Computed values

We ran DFT (PBE) on a (0 1 0)-oriented surface of orthorhombic W2Mo (space group Fmmm) (4.5 Å film) (remark: doubtful: it includes the strain energy of another functional's geometry) and found that its γ_surf is 3.00 J/m^2.
When a (0 0 1)-oriented surface of B20 NiSi (space group P213) (4.5 Å film) is calculated with DFT (PBE), the γ_surf is 0.94 J/m^2.
When a (11-20)-oriented surface of rhombohedral InAlO3 (space group R3m) (8.1 Å film) is calculated with DFT (PBEsol), the γ_surf is 1.42 J/m^2.
We ran rev-vdW-DF2 on a (0 0 1)-oriented surface of tetragonal Zr2N (space group P42/mnm) (4.9 Å film) and found that its γ_surf is 2.35 J/m^2.
We ran DFT (PBEsol) on a (1 0 0)-oriented surface of tetragonal GeSc2Te4 (space group I-4m2) (8.9 Å film) (remark: doubtful: it includes the strain energy of another functional's geometry) and found that its γ_surf is 0.35 J/m^2.
We ran DFT-LDA on a (1 0 0)-oriented surface of polar orthorhombic ZrO2 (10.5 Å film) (remark: doubtful: it includes the strain energy of another functional's geometry) and found that its γ_surf is 1.70 J/m^2. Experiment gives ZrO2 (monoclinic, P21/c) a mean surface energy of 1.9 J/m² (surface enthalpy, derived from calorimetric data).
We ran DFT-LDA on a (1 1 0)-oriented surface of tetragonal NiCuAl2 (space group P4/mmm) (6.2 Å film) (remark: doubtful: it includes the strain energy of another functional's geometry) and found that its γ_surf is 1.67 J/m^2.
When a (1 1 1)-oriented surface of Rh (4.4 Å film) is calculated with DFT (PBEsol) (remark: doubtful: it includes the strain energy of another functional's geometry), the γ_surf is 2.42 J/m^2.
We ran DFT (r2SCAN) on a (1 0 0)-oriented surface of rutile TiO2 (11.5 Å film) (remark: doubtful: it includes the strain energy of another functional's geometry) and found that its γ_surf is 0.99 J/m^2. In experiments on TiO2 (rutile, P42/mnm), the mean surface energy is 2.2 J/m² (anhydrous surface).
When a (1 0 0)-oriented surface of orthorhombic Si5C (space group Imm2) (3.5 Å film) is calculated with MACE-MPA-0 (machine-learned potential), the γ_surf is 0.94 J/m^2.
We ran PET-OMat-S+D3(BJ) (machine-learned potential) on a (11-20)-oriented surface of trigonal CdZn2S2Se (space group P3m1) (5.9 Å film) and found that its γ_surf is 0.52 J/m^2.
We ran PBEsol+D3 on a (11-20)-oriented surface of wurtzite MgSe (space group P63mc) (4.2 Å film) (remark: doubtful: it includes the strain energy of another functional's geometry) and found that its γ_surf is 0.56 J/m^2.